{"formula": "Ba4Sr3Au", "sg": "P4/mmm, no. 123", "xc": "DFT (r2SCAN)", "net spin moment (with spin-orbit coupling) [μB per formula unit]": 0.73}
{"formula": "RaAuAmSe3", "sg": "Cmcm, no. 63", "xc": "r²SCAN+rVV10", "volume [Å³/atom]": 27.9}